Computed values

Formula	Case	Method	Remark	Result
bare, unpassivated (001) surface of the C54 polymorph of TiSi2	surface Ti atom (bonded to 8 Si, and to N of the adsorbate; 0.2 Å above the adsorbate-free surface's top heavy atom; one of 2 alike) beside intact adsorbed HfCp(NMe2)3, coverage 0.64 per nm²	r2SCAN ΔSCF on r2SCAN+rVV10 geometries	its lab check passed, but had no case like this; the thin slab distorts; the surface is metastable, as it has a lower form; partly dissociated, with a bond stretched by over 18%; its calibration, in a metal, may not carry over	Fermi-referenced Ti 2p3/2 XPS binding energy calibrated to a single measured peak 454.10 eV
O-terminated TiN(111) (1 ML of O on the sites of the next N layer, with H on one third of the O atoms)	surface Ti atom (bonded to 2 O and 3 N, and to N of the adsorbate; 1.0 Å below the adsorbate-free surface's top heavy atom; one of 2 alike) beside adsorbed atomic N, coverage 1.08 per nm²	r2SCAN ΔSCF on r2SCAN+rVV10 geometries	its lab check passed, but had no case like this; an idealized termination; its calibration, in a metal, may not carry over; a bond of the surface opens	Fermi-referenced Ti 2p3/2 XPS binding energy calibrated to a single measured peak 455.37 eV
TiN(111)/Hf0.5Zr0.5O2/TiN(111) heterostructure with an orthorhombic Hf0.5Zr0.5O2 layer	Ti atom (bonded to 3 N at 2.05 to 2.10 Å, 2 O at 2.27 to 2.32 Å and 1 Zr at 3.53 Å; in the electrode's outer plane that the polarization points towards) in a stack	r2SCAN ΔSCF	atoms' shifts narrowly missed their lab check; one small model of the interface; the stack's own moments are left out	XPS binding energy of Ti 2p3/2 with respect to the Fermi level, calibrated to a single experimental line 454.61 eV; Ti 2p chemical shift from the mean binding energy in the electrode interior -0.50 eV
TiN(001)/a-ZrO2/TiN(001) stack with 5.2 extra O atoms per nm²	Ti atom (bonded to 2 O at 1.88 to 1.90 Å and 5 N at 2.17 to 2.58 Å; 0.4 Å outside the electrode's outer plane) in a stack	r2SCAN ΔSCF	atoms' shifts narrowly missed their lab check; one small model of the interface	XPS binding energy of Ti 2p3/2 with respect to the Fermi level, calibrated to a single experimental line 456.32 eV; Ti 2p chemical shift from the mean binding energy in the electrode interior 1.24 eV
monoclinic HfO2(010) between TiN(001) electrodes	Ti atom (bonded to 6 N at 2.09 to 2.14 Å; 4.2 Å into the electrode from the electrode's outer plane) in a stack	r2SCAN ΔSCF	atoms' shifts narrowly missed their lab check; one small model of the interface; the stack has a lower, rebuilt form	XPS binding energy of Ti 2p3/2 with respect to the Fermi level, calibrated to a single experimental line 455.08 eV; Ti 2p chemical shift from the mean binding energy in the electrode interior -0.01 eV
hydroxylated anatase TiO2(001) at a terminal OH coverage of 4.7 nm⁻²	surface Ti atom (bonded to 6 O; 1.5 Å below the adsorbate-free surface's top heavy atom) beside the adsorbed product of the step O-TiCl3* + H2O → O-TiCl2(OH)* + HCl (earlier: TiCl4 binds at O-H and loses Cl as HCl), coverage 0.78 per nm²	r2SCAN ΔSCF on r2SCAN+rVV10 geometries	its lab check passed, but had no case like this; the real surface's full reconstruction is left out; its calibration, in a metal, may not carry over; the product may have lower forms; less sure for a transition metal in a compound	Ti 2p3/2 core-level binding energy (CLBE, from the surface's pre-adsorption vacuum level, aligned to one measured peak) 463.61 eV
amorphous HfO2/amorphous SiO2 heterostructure	added Ti atom (bonded to 5 O at 2.02 to 2.32 Å and 1 Si at 2.67 Å; at the interface) at Ti on Hf's site (charge -3; spin moment 1 μB; at the interface) in a stack	PBEsol ΔSCF on HSE06 geometries	atoms' shifts narrowly missed their lab check; one small model of the interface; the mean of any spin-split line; includes a wider rearrangement of the stack; atoms move off their sites	ECL(Ti 2p3/2) − E_VBM(a-HfO2) on a binding-energy scale calibrated to one measured line 454.56 eV